First-principles data

r2SCAN+rVV10 predicts that the reaction SiH2Cl2(g) → SiH2Cl* + Cl* (dissociative adsorption; the two halves go to the two atoms of one dimer) at whichever two nearby dimer atoms give the lowest path (bare Si and bare Si) on clean Si(001)-2×1, strained by −3.0% in its plane (2.22 nm² cell) has a bond distance of the new Si-Si bond in the product state of 2.34 angstrom and a d(Cl-Si) of the new bond, product of 2.08 angstrom.